DFT results

Within DFT (r2SCAN), C1 Hf1 Te1 Zr1 (P3̄m1, trigonal) is found to have an absorption of a small sphere in water (400 to 700 nm) of 18 μm²/μm³ and an absorption of a small sphere in water (700 to 1350 nm) of 5.9 μm²/μm³.
Ga1 Ru4 Sc3 (P4/mmm, tetragonal) was studied in DFT (r2SCAN), where its bulk modulus equals 163 GPa.
Within DFT (r2SCAN), the 151Eu Mössbauer spectrum of Eu2 Li1 O4 Sm1 (Pnma, orthorhombic) is found to have a mean isomer shift against EuF3 of -10.7 mm/s.
Ga1 In1 Pt1 (P6̄2m, hexagonal) was studied in DFT (r2SCAN), where its mean Bader charge (Pt) equals -1.32 e, its mean Bader charge (In) equals 0.80 e and its mean Bader charge (Ga) equals 0.52 e.
Within DFT (r2SCAN), TlSc(BO3)2 (R-3) is found to have a nearest neighbours (B–O) of 1.38 Å, a nearest neighbours (Sc–O) of 2.11 Å and a nearest neighbours (Tl–O) of 2.28 Å.
Within DFT (r2SCAN), Au1 In2 La3 Mg3 (P6̄2m, hexagonal) is found to have a shear modulus of 22.7 GPa, a Young's modulus of 59.4 GPa, a Poisson ratio of 0.31, a density of 6.11 g/cm³, a hydrostatic bulk modulus of 50.7 GPa and a universal anisotropy index of 1.5.
Ba2 P2 Zn1 (Cmc2₁, orthorhombic) was studied in r²SCAN+rVV10, where its electron density of states mass equals 1.1 m_e, its effective density of conduction states at 300 K equals 2.8e+19 per cm³, its distance to the next conduction band equals 0.84 eV, its hole mass equals 0.43 m_e, its hole density of states mass equals 0.54 m_e and its effective density of valence states at 300 K equals 1e+19 per cm³.
C₇H₁₄Br₂O₃ (Pmn2₁, orthorhombic) was studied in r²SCAN+rVV10 shifted to the HSE06 gap, where its onset of direct absorption at 1 per μm equals 6.10 eV, its calculated onset above band gap equals 0.42 eV, its onset of direct absorption at 10 per μm equals 6.15 eV, its direct absorption at 589 nm equals 0.00 per μm and its efficiency of an ideal solar cell 0.5 μm thick by direct absorption equals 0.0 %.